DFT results

Calculations on orthorhombic HfZr₃N (Pmn2₁, orthorhombic) with HSE06 yield a theoretical band-gap energy of 0.00 eV.

Calculations on monoclinic MgPt₂Si₂ (C2/m, monoclinic) with r²SCAN yield a theoretical band-gap energy of 0.00 eV.

With HSE06, we obtain for orthorhombic BaCu₂Te₂ (Pnma, orthorhombic) a theoretical band-gap energy of 1.24 eV.

Calculations on orthorhombic AuPS (Pnma, orthorhombic) with HSE06 yield a theoretical band-gap energy of 0.66 eV.

Calculations on Ag2CO3 (P21/m) with HSE06 yield a theoretical band-gap energy of 1.90 eV. In the lab, Ag2CO3 (P21/m) shows a band gap of 2.5 eV (monoclinic).

With HSE06, we obtain for orthorhombic barium metavanadate (BaV₂O₆) (Pnma, orthorhombic) a theoretical band-gap energy of 4.39 eV.

Calculations on triclinic Bi₅CoFe₄O₁₅ (P1, triclinic) with HSE06 yield a theoretical band-gap energy of 3.09 eV.

With GW (G0W0 from r²SCAN), we obtain for HoBiTe3 (R3m) (start: r²SCAN) (remark: 4f levels left out) a theoretical band-gap energy of 1.28 eV.

Calculations on tetragonal AgIn₃As₂S₂ (P4̄m2, tetragonal) with HSE06 yield a theoretical band-gap energy of 0.68 eV.

Calculations on hexagonal BaSn₃O₄ (P6̄2c, hexagonal) (start: r²SCAN) with GW (G0W0 from r²SCAN) yield a theoretical band-gap energy of 3.13 eV.

With HSE06, we obtain for tetragonal Ba₄Zr₃TiO₁₂ (P4/mmm, tetragonal) a theoretical band-gap energy of 3.35 eV.

Calculations on LaAl5 (Cmcm) with r²SCAN yield a theoretical band-gap energy of 0.00 eV.

Calculations on triclinic Ti₁₆Sn₃WO₄₀ (P1, triclinic) with r²SCAN yield a theoretical band-gap energy of 0.00 eV.

With r²SCAN, we obtain for Y2Rh3Al9 (Cmcm) a theoretical band-gap energy of 0.00 eV.

Calculations on orthorhombic La₃InO₆ (Cmc2₁, orthorhombic) with r²SCAN yield a theoretical band-gap energy of 3.30 eV.

With HSE06, we obtain for monoclinic Tl₂HfO₃ (P2₁/m, monoclinic) a theoretical band-gap energy of 2.04 eV.

Calculations on tetragonal Ba₂HfO₄ (I4/mmm, tetragonal) with evGW0 yield a theoretical band-gap energy of 5.53 eV.

With HSE06, we obtain for cubic MgPdSn (F4̄3m, cubic) a theoretical band-gap energy of 0.00 eV.

Calculations on chalcopyrite CuAlSe2 (I-42d) with HSE06 yield a theoretical band-gap energy of 2.28 eV. In experiments on it, the band gap is 2.6 eV.

Calculations on cubic BiRhSe (P2₁3, cubic) with HSE06 yield a theoretical band-gap energy of 0.70 eV.

Calculations on monoclinic Na₂ZnRhO₄ (P2/m, monoclinic) with HSE06 yield a theoretical band-gap energy of 0.62 eV.

Calculations on zinc-blende copper monobromide with HSE06 yield a theoretical band-gap energy of 2.22 eV. As measured, CuBr (F-43m) has a band gap of 3.05 eV (zinc blende, 298 K).

With r²SCAN, we obtain for AgIn7Nb8F48 (R-3) a theoretical band-gap energy of 2.99 eV.

Calculations on CaNiIn4 (Cmcm) with r²SCAN+rVV10 yield a theoretical band-gap energy of 0.00 eV.